Computed values

At the GW (G0W0 from PBEsol) level, AlGa2O6Sc (R3, #146) (+2.4% [0001] uniaxial strain) shows a computed direct band gap of 6.123 eV.